Simulation summary

At the DFT (r2SCAN) level, the (1 0 0) surface plane of rutile VO2 [P42/mnm] (outermost layer O, subsurface V) shows a surface formation energy of 0.66 J m⁻².
At the r²SCAN with HSE06 band edges level, the Vac_Ga defect in orthorhombic Ga2GeO5 [Cmcm] shows a number of unpaired electrons (q = +3) of 0.00, a number of unpaired electrons (q = 0) of 1, a number of unpaired electrons (q = -1) of 0.00, a number of unpaired electrons (q = -2) of 1 and a number of unpaired electrons (q = -3) of 0.00.
According to r²SCAN+U, the (1 1 0) surface plane of monoclinic MnFeSi2O6 [C2/c] (outermost layer O, subsurface Mn) has an outward relaxation of surface O atoms relative to the slab center of 0.07 angstrom.
At the r²SCAN with HSE06 band edges level, the F_i defect in rhombohedral ThNF [R-3m] shows an acceptor ionization energy (0/-) of 0.04 eV.
At the r²SCAN+U level, the (10-10) surface plane of trigonal CaCo2F6 [P-31m] (outermost layer half a plane of CaF2, subsurface CoF2) shows a calculated band gap energy at the crystal face of 3.94 eV.
According to r²SCAN+rVV10, the (1 0 0) surface plane of monoclinic Ba5Bi2P [C2/c] (outermost layer half a plane of Ba, subsurface Ba and Bi) has an average surface stress (fxx + fyy)/2 (positive in tension) of 0.7 N/m.
At the DFT (r2SCAN) level, the (100) surface of Nb3B2 [P4/mbm] (ending in Nb over B) shows an outward relaxation of surface Nb atoms relative to the slab center of -0.18 angstrom.
According to hybrid DFT (HSE06), the (0 0 1) surface plane of orthorhombic K2Na(CO3)(HCO3)·2H2O [Pnma] (outermost layer H, subsurface 2 O, from the bulk band edges) has an electron affinity of 0.95 eV.
According to hybrid DFT (HSE06), the Al_Y defect in trigonal YAlTeO6 [P-31c] has a transition level ε(2+/+) measured from the VBM of 0.20 eV, a transition level ε(2+/+) measured down from the CBM of 5.44 eV, a transition level ε(+/0) measured from the VBM of 0.75 eV and a donor ionization energy (+/0) of 4.89 eV.
At the DFT (r2SCAN) level, the Ta_Hf–In_Hf complex in baddeleyite-type HfO2 shows an acceptor ionization energy (0/-) of 4.07 eV and a transition level ε(-/2-) measured from the VBM of 4.54 eV.
According to hybrid DFT (HSE06), the O_P–N_P complex in zinc-blende InP [F-43m] has a binding energy of the complex (positive means attraction) for Fermi energy at the valence band edge of 0.13 eV, a binding energy of the complex (positive means attraction) for Fermi energy at mid-gap of 0.13 eV, a binding energy of the complex (positive means attraction) for Fermi energy at the conduction band edge of 0.24 eV and a binding energy of the complex (positive means attraction) for neutral defects of 0.12 eV.
According to r²SCAN+rVV10, the (10-14) surface plane of rhombohedral CsEuS2 [R-3m] (outermost layer S, subsurface CsEu) has an outward relaxation of surface S atoms relative to the slab center of -0.05 angstrom.